CsLiHgF4 (P21/m) | r2SCAN | Cs 5p PDOS per atom integrated over occupied states 5.9 | DOS-weighted average of E − E_VBM over occupied Cs 5p states -5.24 eV | Hg 5d PDOS per atom integrated over occupied states 9.9 | DOS-weighted average of E − E_VBM over occupied Hg 5d states -3.51 eV | F 2p PDOS per atom integrated over occupied states 5.8 | DOS-weighted average of E − E_VBM over occupied F 2p states -1.67 eV
LiSr4Ag3 (Pmm2) | r2SCAN | Ag 4d PDOS per atom integrated over occupied states 9.9 | barycentre of the filled part of the Ag 4d band referenced to the Fermi energy -4.97 eV
AuGeSiP3 (Cm) | r2SCAN | Au 5d PDOS per atom integrated over occupied states 9.5 | barycentre of the filled part of the Au 5d band referenced to the Fermi energy -5.34 eV | Ge 4s PDOS per atom integrated over occupied states 1.3 | barycentre of the filled part of the Ge 4s band referenced to the Fermi energy -10.84 eV | Ge 4p PDOS per atom integrated over occupied states 2.4 | Si 3p PDOS per atom integrated over occupied states 2.4
Ba2BiO4 (I4/mmm) | r2SCAN | O 2p PDOS per atom integrated over occupied states 5.1 | barycentre of the filled part of the O 2p band referenced to the Fermi energy -3.25 eV
La3Mg3PtAu2 (P-62m) | r2SCAN | La 5d PDOS per atom integrated over occupied states 2.5 | barycentre of the filled part of the La 5d band referenced to the Fermi energy -2.08 eV | La 4f PDOS per atom integrated over occupied states 0.2 | barycentre of the filled part of the La 4f band referenced to the Fermi energy -1.73 eV | Pt 5d PDOS per atom integrated over occupied states 9.3 | barycentre of the filled part of the Pt 5d band referenced to the Fermi energy -3.32 eV
BaCa2Zn (Cmcm) | r2SCAN | Ba 5p PDOS per atom integrated over occupied states 6.0 | barycentre of the filled part of the Ba 5p band referenced to the Fermi energy -14.34 eV | Zn 3d PDOS per atom integrated over occupied states 10 | barycentre of the filled part of the Zn 3d band referenced to the Fermi energy -7.11 eV
Y2MgIr4Ge3 (P-4m2) | r2SCAN | Y 4d PDOS per atom integrated over occupied states 2.0 | barycentre of the filled part of the Y 4d band referenced to the Fermi energy -2.98 eV | Ir 5d PDOS per atom integrated over occupied states 8.2 | barycentre of the filled part of the Ir 5d band referenced to the Fermi energy -2.97 eV | Ge 4s PDOS per atom integrated over occupied states 1.4 | barycentre of the filled part of the Ge 4s band referenced to the Fermi energy -9.76 eV
Zn3InGaO6 (Cm) | r2SCAN | Zn 3d PDOS per atom integrated over occupied states 9.9 | DOS-weighted average of E − E_VBM over occupied Zn 3d states -4.39 eV | In 5s PDOS per atom integrated over occupied states 0.5 | DOS-weighted average of E − E_VBM over occupied In 5s states -5.00 eV | In 5p PDOS per atom integrated over occupied states 0.7 | DOS-weighted average of E − E_VBM over occupied In 5p states -3.39 eV
Ba2SrTi2O7 (I4/mmm) | r2SCAN | Ba 5p PDOS per atom integrated over occupied states 5.9 | DOS-weighted average of E − E_VBM over occupied Ba 5p states -10.58 eV | Ti 3d PDOS per atom integrated over occupied states 2.0 | DOS-weighted average of E − E_VBM over occupied Ti 3d states -2.95 eV | O 2p PDOS per atom integrated over occupied states 5.1 | DOS-weighted average of E − E_VBM over occupied O 2p states -1.87 eV
CaNi2Al3 (P6/mmm) | r2SCAN | Ni 3d PDOS per atom integrated over occupied states 9.0 | barycentre of the filled part of the Ni 3d band referenced to the Fermi energy -1.95 eV | Al 3p PDOS per atom integrated over occupied states 2.6 | barycentre of the filled part of the Al 3p band referenced to the Fermi energy -3.27 eV
PbSn2GeBr8 (P2/m) | r2SCAN+rVV10 | Pb 6s PDOS per atom integrated over occupied states 2.0 | DOS-weighted average of E − E_VBM over occupied Pb 6s states -7.52 eV | Pb 6p PDOS per atom integrated over occupied states 1.4 | Sn 5s PDOS per atom integrated over occupied states 1.9 | DOS-weighted average of E − E_VBM over occupied Sn 5s states -5.48 eV | Sn 5p PDOS per atom integrated over occupied states 1.4
ZrTiGa6 (P4/mmm) | r2SCAN | Ga 4p PDOS per atom integrated over occupied states 2.1 | barycentre of the filled part of the Ga 4p band referenced to the Fermi energy -4.45 eV
Fe3IrSi4 (R3) | r2SCAN | Fe 3d PDOS per atom integrated over occupied states 7.1 | barycentre of the filled part of the Fe 3d band referenced to the Fermi energy -2.21 eV | Ir 5d PDOS per atom integrated over occupied states 8.1 | barycentre of the filled part of the Ir 5d band referenced to the Fermi energy -4.44 eV | Si 3p PDOS per atom integrated over occupied states 2.8 | barycentre of the filled part of the Si 3p band referenced to the Fermi energy -5.23 eV
ZrNb4Ru5 (P4/mmm) | r2SCAN | Zr 4d PDOS per atom integrated over occupied states 2.9 | barycentre of the filled part of the Zr 4d band referenced to the Fermi energy -3.26 eV | Nb 4d PDOS per atom integrated over occupied states 4.0 | barycentre of the filled part of the Nb 4d band referenced to the Fermi energy -3.41 eV | Ru 4d PDOS per atom integrated over occupied states 7.3 | barycentre of the filled part of the Ru 4d band referenced to the Fermi energy -3.39 eV
Rb2AlHF4 (P4/mmm) | r2SCAN | F 2p PDOS per atom integrated over occupied states 5.8 | DOS-weighted average of E − E_VBM over occupied F 2p states -2.96 eV
Ba5GaAl5 (P-6m2) | r2SCAN | Ba 5p PDOS per atom integrated over occupied states 6.0 | barycentre of the filled part of the Ba 5p band referenced to the Fermi energy -14.12 eV | Ga 4s PDOS per atom integrated over occupied states 1.7 | barycentre of the filled part of the Ga 4s band referenced to the Fermi energy -5.22 eV | Ga 4p PDOS per atom integrated over occupied states 3.2 | barycentre of the filled part of the Ga 4p band referenced to the Fermi energy -0.60 eV
Ba3Ag3Sn8 (C2/m) | r2SCAN | Sn 5p PDOS per atom integrated over occupied states 2.9 | barycentre of the filled part of the Sn 5p band referenced to the Fermi energy -2.72 eV
Ru2TeSe3 (Pm) | r2SCAN+rVV10 | Ru 4d PDOS per atom integrated over occupied states 7.0 | barycentre of the filled part of the Ru 4d band referenced to the Fermi energy -3.35 eV | Te 5s PDOS per atom integrated over occupied states 1.8 | barycentre of the filled part of the Te 5s band referenced to the Fermi energy -12.07 eV | Te 5p PDOS per atom integrated over occupied states 4.0 | barycentre of the filled part of the Te 5p band referenced to the Fermi energy -3.78 eV
YCr(PO4)2 (P-3m1) | r2SCAN+U | Y 4d PDOS per atom integrated over occupied states 1.0 | DOS-weighted average of E − E_VBM over occupied Y 4d states -3.47 eV | Cr 3d PDOS per atom integrated over occupied states 4.0 | DOS-weighted average of E − E_VBM over occupied Cr 3d states -2.31 eV | P 3p PDOS per atom integrated over occupied states 1.0 | DOS-weighted average of E − E_VBM over occupied P 3p states -5.55 eV
Sr2Cu2Al (C2/c) | r2SCAN | Cu 3d PDOS per atom integrated over occupied states 9.8 | barycentre of the filled part of the Cu 3d band referenced to the Fermi energy -2.98 eV | Al 3p PDOS per atom integrated over occupied states 3.2 | barycentre of the filled part of the Al 3p band referenced to the Fermi energy -1.89 eV
YMg2Pd3 (P4/mmm) | r2SCAN | Y 4d PDOS per atom integrated over occupied states 2.1 | barycentre of the filled part of the Y 4d band referenced to the Fermi energy -2.58 eV | Pd 4d PDOS per atom integrated over occupied states 9.5 | barycentre of the filled part of the Pd 4d band referenced to the Fermi energy -3.27 eV
TmAlGe (Cmcm) | r2SCAN | Ge 4p PDOS per atom integrated over occupied states 3.0 | barycentre of the filled part of the Ge 4p band referenced to the Fermi energy -3.12 eV
Pb4Zr3TiO12 (Pm) | r2SCAN | Pb 6s PDOS per atom integrated over occupied states 1.8 | DOS-weighted average of E − E_VBM over occupied Pb 6s states -5.49 eV | Pb 6p PDOS per atom integrated over occupied states 0.9 | DOS-weighted average of E − E_VBM over occupied Pb 6p states -2.89 eV | Zr 4d PDOS per atom integrated over occupied states 1.8 | DOS-weighted average of E − E_VBM over occupied Zr 4d states -3.28 eV
Al2SnSe4 (I4/m) | r2SCAN+rVV10 | Al 3p PDOS per atom integrated over occupied states 1.7 | Sn 5s PDOS per atom integrated over occupied states 2.0 | DOS-weighted average of E − E_VBM over occupied Sn 5s states -5.76 eV | Sn 5p PDOS per atom integrated over occupied states 1.4 | Se 4p PDOS per atom integrated over occupied states 4.6 | DOS-weighted average of E − E_VBM over occupied Se 4p states -2.32 eV